First-principles data

According to RPBE ΔSCF on r²SCAN+rVV10 geometries, a surface Mo atom (bonded to 10 Mo, and to O of the adsorbate; 0.4 Å above the adsorbate-free surface's top heavy atom) beside intact adsorbed MoO2Cl2 on adsorbate-free Mo (110) facet (adsorbed at an areal density of 0.89/nm²) (remark: its lab check passed, but had no case like this; partly dissociated, with a bond stretched by over 18%; at best metastable, as a reacted form is lower) has a Mo 3d5/2 core-electron binding energy (CEBE) from E_F on a scale anchored to one measured line of 228.24 eV and a Mo 3d5/2 CLS relative to the substrate component of 0.34 eV.